Calculated properties

indium gallium oxide (amorphous, 1 In per 5 Ga), O atom (bonded to 3 Ga; 3.65 Å from the defect) at an O vacancy holding one H (charge -1; as H on metal; the missing O was bonded to 3 Ga; nearest metals Ga at 1.8 Å, Ga at 1.8 Å, Ga at 2.0 Å, Ga at 3.3 Å and Ga at 3.6 Å) by HSE06 on r2SCAN geometries (remark: such values missed their lab check; a learned potential made the glass; metals trap two of the electrons, and in HSE06 such forms are almost never as stable as charge +1) -> ¹⁷O quadrupolar coupling constant C_Q 6.94 MHz
sublimation Cd2(C7H14NS2)4(s) → Cd2(C7H14NS2)4(g) (C7H14NS2 has SMILES CC(C)N(C(=S)[S-])C(C)C), molecular crystal, space group P21/c, 2 formula units per primitive cell by rev-vdW-DF2 (remark: this method missed its lab check on differences between like compounds; probably too high, as the crystal has no thermal expansion or disorder) -> molar sublimation entropy Δ_subS_m(298 K, 1 bar) 318 J/(mol K)
diffusion of the interstitial C in bulk MnP-type NiSi by RPBE (remark: not checked against measurements) -> barrier to migration 0.89 eV
shorted FeCAP made of (001)-oriented Pca21 HfO$_{2}$ and Mo(110) electrodes, 8 cation planes thick, bcc Mo strained to fit the film, abrupt single-domain model, polarization counted from cubic fluorite, with 1/2 O added for each outermost cation at its top interface, polarized toward the top interface, at the interface that the polarization points away from by r2SCAN+rVV10 (remark: not checked against measurements) -> vertical distance between the outermost film cations and the electrode's surface plane 2.78 Å, interface-plane rumpling on the electrode side 0.29 Å, total Bader charge in the interface-side half of the electrode slab 3.03 e/nm², mean QTAIM charge of the outermost O atoms in the film -1.24 e, largest outward offset of the film's O from its terminal cation layer 1.46 Å
reaction 5 Ta(CH3)3Cl2(g) + 25/3 NH3(g) → Ta5N6(s) + 7/6 N2(g) + 15 CH4(g) + 10 HCl(g) by r2SCAN+rVV10//rev-vdW-DF2 (remark: this method missed its lab check, putting depositions too far uphill) -> reaction energy without zero-point or thermal corrections -10.72 eV, reaction free energy at 200 °C with each gas at 1 bar -17.74 eV, reaction free energy at 300 °C with each gas at 1 bar -18.92 eV, reaction free energy at 400 °C with each gas at 1 bar -20.09 eV
Ge-H bond cleavage in GeH(SiH$_{3}$)$_{2}$-H, a SiGe cluster model, by aqueous HF with H$_{3}$O⁺, 3 further explicit waters, etchant at 1 mol/L, its parts already together, direct path with no adduct by ωB97M-V/C-PCM//B3LYP-D4 (remark: this method missed its lab check; ωB97M-V's barriers for Ge and SiGe are far above those from measured etch rates) -> Gibbs energy of activation at 25 °C taken as the largest increase from the reactants or any preceding minimum 143.9 kJ mol⁻¹, decadic logarithm of the Eyring–Polanyi rate per bond in s⁻¹ at 25 °C with the pre-formed etchant complex at 1 mol dm⁻³ -12.4
bare Ta(110) facet, reaction Ni(CO)4 → Ni(CO)3* + CO* (dissociative adsorption), 1.23 nm² cell by r2SCAN+rVV10 -> ZPE shift of the forward reaction barrier, from the adsorbed state 0.00 eV, change in the transition-state energy on including ZPE, versus separated reactants -0.06 eV, ΔZPE_ads before reaction -0.07 eV, ZPE(product) − ZPE(separated reactants) -0.06 eV
thermal ALD of Ru on Ru(10-11) using Ru(DMPD)2 and H$_{2}$O, doses: 10 Pa for 2 s then 100 Pa for 10 s, with 5 s purges, dmpd: 2,4-dimethylpentadienyl by a mean-field microkinetic model on rev-vdW-DF2 (worse than guessing on published processes) (remark: this model missed its lab check; the model has no sink for the precursor's carbon, so any that stays limits growth; self-limited growth) -> net growth per cycle of ruthenium at a deposition temperature of 300 °C 0.83 atoms/nm², net growth per cycle of ruthenium at a deposition temperature of 400 °C 1.0 atoms/nm²
β-Si$_{3}$N$_{4}$(0001) with a NH$_{2}$ coverage of 6.0 nm⁻² and a NH coverage of 6.0 nm⁻², etch step (*N)2(*NH)Si(NH2) + HF(g) + MeOH(g) → (*N)2(*NH)SiF + CH3OH(g) + NH3(g) (HF replacing NH2, with MeOH as the proton's relay), 1.50 nm² cell by transition-state theory on HSE06-D3(BJ)//r2SCAN+rVV10 (remark: r2SCAN+rVV10 missed its lab check on barriers; other bonds change too) -> log10 of the unimolecular rate constant in s⁻¹ at 25 °C, adsorbed state to transition state -10.0, log10 of the unimolecular rate constant in s⁻¹ at 250 °C, adsorbed state to transition state -0.1, log10 of the unimolecular rate constant in s⁻¹ at 600 °C, adsorbed state to transition state 5.3
h-BN monolayer (free-standing) with a four-atom hole from one N and its three neighbours, 6 rim atoms each holding one H, plus one Se atom by r2SCAN+rVV10 (remark: r2SCAN+rVV10 missed the one such barrier measured; the atom probably desorbs more easily than it passes) -> energy barrier for passing through the sheet from the landing site 1.62 eV
Pt adatom on bare RuAl(110) by rev-vdW-DF2 -> nearest-neighbour distance to Al at the saddle point for the most facile hop 2.33 Å, perpendicular height at the transition state for the most favourable hop, referenced to the clean surface's highest atom 1.85 Å, Bader charge at the saddle point of the lowest-barrier hop -0.92 e, abs(m$_{s}$) of the adatom from Hirshfeld partitioning, saddle point of the lowest-barrier hop 0.00 μB
AlN(000-1) covered with H, reaction AlCl3(g) + H* → AlCl2* + HCl(g) (exchange with a surface group; the molecule's Cl atom bonds to the surface group's H atom, and the rest of the molecule stays on the surface) at a surface N atom, H on three top atoms in four, 1.00 nm² cell by r2SCAN+rVV10 -> change in outward dipole moment per cell from the pre-reaction to the post-reaction surface (any gaseous product removed) -0.88 e Å
Ta$_{4}$N$_{3}$ (space group No. 139), ruthenium diffusing interstitially, vacancy-ordered rock-salt structure by DFT-r2SCAN -> Bader charge of Ru in the lowest-energy configuration -1.42 e, magnetic moment of Ru in the lowest-energy state 0 μB, ground-state relaxation volume 16.7 Å^3, minimum Ru-Ta distance in the ground state 2.30 Å
H-transfer step from adsorbed CH$_{2}$C(O)CHC(O)O to the Pt(111) surface, CH$_{2}$C(O)CHC(O)O* → CHC(O)CHC(O)O* + H* by rev-vdW-DF2 -> TS C···H distance (bond cleavage) 1.55 Å, imaginary frequency of the transition state (magnitude, rigid slab) 735 cm-1, net Bader charge of the adsorbate at the transition state -0.62 e, ZPE difference between transition state and initial state -0.16 eV
gaseous SnMe3(O2CH), name: (formato)trimethyltin by G0W0@ωB97X-D3(BJ)//ωB97X-D3(BJ) (remark: not checked against measurements) -> vertical ionization energy from occupied level 14 (counted from the HOMO, degenerate levels as one) 22.7 eV, vertical ionization energy from occupied level 15 (counted from the HOMO, degenerate levels as one) 30.3 eV, vertical ionization energy from occupied level 16 (counted from the HOMO, degenerate levels as one) 33.0 eV
perovskite (CaTiO$_{3}$)_8 cell with Mg occupying 1 and Nb occupying 2 of the Ti positions, lowest arrangement found, stress-free, space group P1, pseudocubic axes a ≤ b ≤ c by DFT (LDA) (remark: the same calculation in r2SCAN+rVV10 missed its lab check; the cell is polar, so this may be a frozen ferroelectric's response) -> frequency of the a-polarised soft phonon 62 cm-1, wavenumber of the soft transverse optical phonon polarised along b 62 cm-1, soft phonon frequency for polarization along c 83 cm-1, fractional soft-mode contribution to ε$_{ion}$ along a 0.28, fraction of the b-axis ionic permittivity due to the soft mode 0.33, fraction of the c-axis ionic permittivity due to the soft mode 0.10
an extra Cl atom in amorphous Ta50N32O18, mean over cells by DFT-r2SCAN (remark: not checked against measurements; a cell of the glass isn't fully settled; the settled glass's own saddles weren't calculated, which makes the barrier unsure; a most stable site has a host atom moved to another place, and a lower one may have been missed; an unconverged hop may be higher; leaves out a cell with no converged saddle; a learned potential made the glass) -> ΔE$_{ZPE}$ for the activation energy of diffusion 0.00 eV
MoC (molybdenum monocarbide) (space group No. 187), gold dopant on a molybdenum site ($\mathrm{Au_{Mo}}$) by RPBE on r2SCAN geometries (remark: not checked against measurements) -> Au impurity formation energy, referenced to bulk Au and bulk Mo 4.81 eV
zinc-blende InP (space group F-43m), Sr on In's site, charge -1 by DFT-HSE06 -> isotropic on-site force constant of Sr 7.2 eV/Å²
amorphous In-Ga-Zn oxide (In:Ga:Zn = 3:1:1), Ga atom (bonded to 4 O; 3.88 Å from the defect) at interstitial H (charge -1; as a hydroxyl; nearest metals Zn at 2.5 Å, Ga at 2.7 Å, In at 2.7 Å, Zn at 2.7 Å and In at 2.9 Å) by DFT-r2SCAN (remark: such values missed their lab check; a learned potential made the glass; it may ionize in a larger cell; metals trap two of the electrons, and in HSE06 such forms are almost never as stable as charge +1) -> C_Q(⁷¹Ga) -12.9 MHz, electric-field-gradient (EFG) asymmetry η 0.89
the gas-phase dissociative ionization e⁻ + HfH(NMe2)2 → HfH(NMe2) + NMe2⁺ (rearranged) + 2 e⁻ by r2SCAN-D4//ωB97X-D3(BJ) (remark: not checked against measurements; the spin-orbit correction may lower a closed shell slightly too much) -> thermodynamic threshold energy at 0 K 10.04 eV
polar orthorhombic (Pca21) Hf$_{0.75}$Zr$_{0.25}$O$_{2}$ with Ba on 6.25% of the cation sites and compensating vacancies on 3.12% of the O sites, stress-free, one quasi-random Hf23Zr7Ba2O62 cell, uniform polarization reversal with oxygen crossing the cation planes, through Pbcm by DFT (LDA) (remark: the same calculation in r2SCAN+rVV10 missed its lab check; real films switch at far lower fields) -> forward intrinsic coercive field (maximum-slope estimate from the switching path) 18.1 MV/cm, backward-switching intrinsic E$_{c}$, from the steepest gradient of the energy–polarization path 18.1 MV/cm
bare Mo(110), band of the antisymmetric Co-C stretch of CH bonded to two C and Co (one mode per cell) at the reacting site after the step CoCp(CO)2 → Co(C5H5)(CO)* + CO*, 1.1 nm² cell by DFT-PBEsol (remark: not checked against measurements; the product may have lower forms) -> infrared intensity I$_{⊥}$ (per cell, field perpendicular to the surface plane) 0.1 km/mol
Mo3Al (space group Pm-3n), free-standing 0.74 nm diameter [111] nanowire, 24 atoms per repeat, as Al6Mo18 by DFT-r2SCAN (remark: this method missed its lab check on elements' work functions; magnetic here, unlike the bulk, perhaps spuriously) -> Φ 3.74 eV
Al vacancy in the near-interface region of Si$_{3}$N$_{4}$ on polar-face Al$_{0.25}$Ga$_{0.75}$N, 3.9 Å into the Al0.25Ga0.75N from interface 2, the N face, (000-1), of Al0.25Ga0.75N against Si3N4, at a site bonded to 4 N by HISS (remark: one site in one model; a nearby site is lower; a lower state of another sort isn't counted; the same calculation in HSE06 missed its lab check) -> ε(-1/-2) − E$_{VBM}$, Al$_{0.25}$Ga$_{0.75}$N 2.63 eV
MgO (magnesium oxide) (space group No. 225), vacancy-assisted diffusion of substitutional carbon on oxygen sites, path: the lowest for long-range travel, charge -2 by DFT-PBEsol (remark: a rival form or path lies close; not checked against measurements) -> migration volume (positive if pressure raises the barrier) 8.8 Å^3, rate of change of the diffusion barrier with equibiaxial tensile strain in the (001) plane, lowest value over orientations -201 meV/%, maximum ∂E$_{m}$/∂ε$_{biax}$ over orientations, (001) plane, tensile strain positive -79 meV/%, (∂E$_{m}$/∂ε)_min over orientations, uniaxial stress along [110], tension positive -216 meV/%, maximum strain derivative of the migration barrier over orientations, uniaxial stress along [110] (tensile strain positive) 28 meV/%
reconstructed hydroxylated tetragonal SrTiO$_{3}$(001), SrO-terminated, with OH bridging two Sr and lattice OH, after replacing 6.6 OH per nm² by Cl, removal of one surface atom as SrCl2(g), 1.21 nm² cell by HSE06//r2SCAN+rVV10 (remark: not checked against measurements; a rebuilt layer, which a real surface needn't reach; an upper bound) -> removal energy of the most easily removed site found, with surface species providing any ligands 3.07 eV
amorphous oxide with a metal composition of In:Ga:Zn = 3:2:1, In atom (bonded to 6 O at 2.02 to 2.60 Å), defect-free, quenched sample 8 by HSE06 on r2SCAN geometries (remark: such values missed their lab check, which had only other elements; a learned potential made the glass) -> indium-115 quadrupolar coupling C_Q 331 MHz
(101)-oriented alpha-cristobalite SiO$_{2}$ with 4.9 Q3 Si-OH surface sites per nm², band of the bend of CH bonded to two C and Ru (mixed with the C-C stretch of CH bonded to two C and Ru; the highest in wavenumber of 3 such; 2 modes per cell) at the reacting site before the step O-Ru(EtCp)* + N2H4 → O-Ru(NHNH2)* + EtCpH (earlier: Ru(EtCp)(dmpd) binds at O-H and loses dmpd as Hdmpd; dmpd = 2,4-dimethylpentadienyl), 1.6 nm² cell by DFT-PBEsol (remark: such values missed their lab check in r2SCAN+rVV10; another conformer than in r2SCAN+rVV10) -> mean harmonic wavenumber weighted by IR intensity 1186 cm-1
a parallel bilayer of GaSe-type AlS on PtS2 with its upper layer shifted 1/6 of the cell's long diagonal from AbC CaaC stacking, sites lettered from the bottom, anions in capitals, strained to a common lattice, AbC AbbA is at 1/3 by r2SCAN+rVV10 (remark: not checked against measurements) -> energy relative to AbC AbbA stacking 42.51 meV per unit cell, vertical separation between the closest atomic planes of neighboring layers 3.490 Å, electrostatic potential offset between vacuum plateaus (top minus bottom) 113.0 mV
boron-doped amorphous silica (4 B per 15 Si, Si$_{30}$B$_{8}$O$_{72}$ supercell), reaction B-O + HCl → B-Cl + H-O of one molecule with one B-O bond, mean over 3 typical bonds by rev-vdW-DF2 on r2SCAN+rVV10 geometries (remark: the same calculation in r2SCAN+rVV10 missed its lab check on reaction energies; the glass is a bond-switching model; at some sites the attacked bond doesn't fully break) -> E(product) − E(empty glass) − E(free molecule) 0.60 eV
Ge (germanium) (space group No. 227), selenium on the germanium site at the undissociated screw dislocation, Burgers vector 1/2⟨110⟩, line along ⟨110⟩, core structure: glide set, reconstructed with a double period, one defect per 16.1 Å of line by DFT-r2SCAN -> shortest interatomic distance from Se in the bulk crystal (charge state +1) 2.62 Å, Löwdin atomic charge on Se in the bulk (q = +1) 0.03 e, Hirshfeld μ(Se), bulk site, charge state +1 0.04 μB